First-principles data

monoclinic HfO2 in P21/c, Ba on Hf's site next to interstitial Li, charge 0, spin 1/2, about C1 symmetry, nucleus: Hf with 7 O at 1.96 to 2.30 Å, 2.3 Å from the atom with the most spin by r2SCAN on HSE06 geometries (remark: this charge is never the stable one) => integrated spin magnetization in the atom's Voronoi volume -0.011 electrons